Computed values

When an O atom (bonded to 3 In and 1 Zn; to 4 In without the defect; 3.52 Å from the defect) at an O vacancy (charge +2; the missing O was bonded to 2 In and 2 Zn; nearest metals Zn at 2.0 Å, In at 2.2 Å, In at 2.5 Å, Zn at 2.6 Å and Ga at 3.1 Å) in amorphous-phase InGaZnO4 is calculated with r2SCAN (remark: not checked against measurements; a learned potential made the glass; includes a lasting rearrangement of the glass; without the cell's charged background, about 0.2 eV higher per unit of positive charge; with the core hole its sign may differ), the O 1s BE shift (initial state only) vs. mean O BE of the defect-free film is -0.17 eV and the initial-state oxygen 1s core-electron binding energy minus that of the same atom without the defect is -0.17 eV.